- CuFePd8Pt (space group No. 8): DFT (PBEsol) density of states within about 0.4 eV of the Fermi level 1.123 states/eV per atom, spin polarisation near the Fermi level -12.37 %, largest spin moment on one atom 3.259 μB, energy of mixing from Fe2Pd8Pt and Cu2Pd8Pt in the C2/m structure -5.325 meV/atom
- MgZn3W4O16 (space group P2), N substituting for O (site 8 of 8), 1 in 32: r2SCAN+D3(BJ)-ATM substitution energy 4.92 eV
- AlGaGe, (110) thin film, ca. 11 Å thick, in the ordered crystal's own setting, outermost Al sites occupied by Mg: DFT (PBEsol) mean distance to the nearest neighbour 2.657 Å, height between the outermost atoms 9.450 Å, distance from a replaced site to the nearest atom of the rest of the film 2.748 Å
- ordered PtSe1.5Te0.5 (space group No. 156), neutral Se-on-Pt antisite defect (Se_Pt) (site 3 of 4), 36-atom host supercell, chemical potentials taken from the elemental phases: DFT (r2SCAN) (remark: doubtful: it includes the strain energy of another functional's geometry) formation energy 1.95 eV
- Cl4HgK2 (0 1 0) surface (space group No. 12), 10.4 Å thick film: DFT (PBEsol) electron affinity 4.29 eV
- Al7Ca3Mg2 (space group No. 12), Hg dopant on an Al site (Hg_Al) (6-fold site), substituted fraction x = 1/21: DFT (r2SCAN) density of states within about 0.4 eV of the Fermi level 0.393 states/eV per atom
- CoRh3Ti4 (space group No. 123), Zr dopant on a Ti site (Zr_Ti) (13-fold site), substituted fraction x = 1/16: r2SCAN+rVV10 (remark: doubtful) net spin moment of the cell 4.499 μB
- stannite-type Cu2GeS4Zn, C dopant on a Zn site (C_Zn), substituted fraction x = 1/5: DFT (r2SCAN) lattice constant a 5.303 Å, lattice constant c 10.35 Å, mean distance from the doped site to its 4 nearest neighbours 1.910 Å, change in volume per atom -1.740 %